WC run on TiGa3 [Pm-3m] finished: computed Eg = 0.00 eV; vs experimental value: TiGa3 (tetragonal, I4/mmm): band gap = 0 eV (a metal, no gap)
DFT (PBEsol) run on Na2TaNbO6 [P4/m] finished: conduction-band effective mass = 0.41 m_0
AM05 run on NaBiO3 [R-3c] finished: ω_max(Γ) of the simulation cell = 575.5 cm⁻¹
DFT (PBEsol) run on AlBAs2 [P-4m2] (remark: doubtful: the cell and its end members may not have kept one structure) finished: energy relative to the composition-weighted average of BAs and AlAs in their F-43m forms = 218.8 meV atom⁻¹
DFT (PBEsol) run on ZnSnO3 [R3c], Sb replacing Zn (Sb_Zn), substitution level 1/8 (remark: doubtful: it includes the strain energy of another functional's geometry) finished: energy of substitution = 2.61 eV
DFT (LDA) run on NbSeSBr2 [P-1], sheet, 1-layer finished: computed direct gap Eg,dir = 1.459 eV
rev-vdW-DF2 run on BN [P-6m2] finished: wavenumber of the lowest-lying optical phonon at the Brillouin zone centre (negative if imaginary) = 48.79 cm⁻¹
non-SCC DFTB (tight binding) run on SiO2 [C2221], (110) surface, 4.3 Å film finished: surface energy σ = 0.71 J/m^2; vs experimental value: SiO2 (amorphous): mean surface energy = 0.259 J/m² (296 K, heat of solution)
DFT (PBEsol) run on CoAl [R-3m], (11-20) surface, 8.0-Å-thick slab finished: magnetization M = 0.34 μB/atom
PET-OMat-S (machine-learned potential) run on ordered Ge0.75Si0.25 [P6_3mc], neutral antisite Si on the Ge sublattice (Si_Ge) (next to 1 Ge and 3 Si), 32-atom host supercell, Ge-rich regime finished: E_f = -0.03 eV
DFT (PBEsol) run on InAlGa4N6 [Cm] finished: K0 = 179 GPa
PET-MAD-S 1.6+D3(BJ) (machine-learned potential) run on WSeTe [P-3m1] finished: mean atomic volume = 23.0 Å³ per atom
DFT (PBEsol) run on CdMnBr2Cl2, sheet finished: maximum atom-resolved spin moment = 4.424 μB, mixing enthalpy ΔH_mix with respect to CdMnCl4 and CdMnBr4 in the same 2D structure = -0.011 meV atom⁻¹
r²SCAN+rVV10 run on In2AuSb3 [Imm2], (010) surface, 20.9-Å-thick slab finished: density of states N(E) averaged over approximately EF ± 0.2 eV = 0.488 states/eV per atom
DFT (PBE) run on TiVO4 [Cmmm] finished: mean atomic volume = 10.4 Å³ per atom
DFT (LDA) run on 1T-HfSe2 [P-3m1], sheet, 3-layer stack finished: cleaving energy = 0.24 J/m^2
TPSS run on Al3PAsSb [P3m1], neutral Al vacancy (V_Al) (next to 3 As and 1 Sb), 24-atom simulation cell finished: computed largest Eg near the Fermi energy = 0.570 eV, computed highest occupied to lowest unoccupied eigenvalue gap = 0.000 eV
DFT (PBE) run on AlN [F-43m], Se substituting for N, 1 in 27 (remark: doubtful: it includes the strain energy of another functional's geometry) finished: energy of substitution = 4.93 eV
DFT (PBEsol) run on NaLiSrGeS4 [I-4] finished: low-frequency dielectric constant = 11.3
DFT (LDA) run on Fe2SSe [P4mm], sheet, 3 layers (remark: doubtful) finished: vacuum work function = 4.59 eV
HSE06@PBE run on rock-salt BaTe [Fm-3m], (110) surface, 22.6 Å film finished: electron affinity χ = 2.45 eV; vs experimental value: BaTe (cubic, Fm-3m): electron affinity = 1.43 eV (298 K)
PBE0 run on ZnCdSn2As2P2 [P1] finished: computed Eg = 1.47 eV
DFT (PBE) run on Ni2AuInBi [P3m1], neutral antisite Bi on the Ni sublattice (Bi_Ni) (next to 3 Au, 3 Bi, 2 In and 3 Ni), relative to the pure elements, supercell of 30 atoms (remark: doubtful: it includes the strain energy of another functional's geometry) finished: E_f = 3.33 eV
DFT (r2SCAN) run on ordered Sn0.75Si0.25S2 [C2] (remark: doubtful) finished: mh* (harmonic average over directions) = 2.878 m_0
rigid-ion Morse (force field) run on CoMg2Zn2O5 [Imm2] finished: K0 = 175 GPa
DFT (r2SCAN) run on D019 Ti3Ga [P6_3/mmc], W replacing Ti (W_Ti), substitution level 1/18 finished: energy of substitution = 0.47 eV
DFT (PBE) run on Sc6AlInN8 [P2/m], neutral Sc vacancy (V_Sc) (site 1 of 4), relative to the pure elements, supercell of 32 atoms finished: E_f = 9.11 eV
DFT (PBE) run on CsCl-type ScAg, (110) surface, 14.6-Å-thick slab finished: vacuum work function = 3.62 eV
PBE+D4 run on Ag2CuSb [Pmn21], (100) surface, 9.2 Å film finished: vacuum work function = 4.29 eV
DFT (PBEsol) run on Cs2Mg2Br3I3 [P-6m2], Cu replacing Mg (Cu_Mg), substitution level 1/6 finished: length of lattice vector a = 7.883 Å, unit-cell parameter c = 6.716 Å, doped-site bond distance d_avg, averaged over the 6 nearest neighbours = 2.726 Å, change in cell volume per atom = -1.048 %
PBE+D3(BJ) run on ordered Si0.5Ge0.25Sn0.25 [R3m], (11-20) surface, d_slab = 6.2 Å, hydrogen termination finished: electron affinity χ = 3.22 eV
DFT (PBE) run on orthorhombic PtSi [Pnma], Zn substituting for Pt, 1 in 16 finished: length of lattice vector a = 5.643 Å, unit cell dimension b = 3.640 Å, unit-cell parameter c = 5.993 Å, doped-site bond distance d_avg, averaged over the 10 nearest neighbours = 2.685 Å, change in cell volume per atom = 0.122 %